Simulation summary

| crystal | space group | method | mean distance d_avg of the 3 nearest atoms from the W site [Å] |
|---|---|---|---|
| Ta5WN3 | Cm | r²SCAN | 2.128 |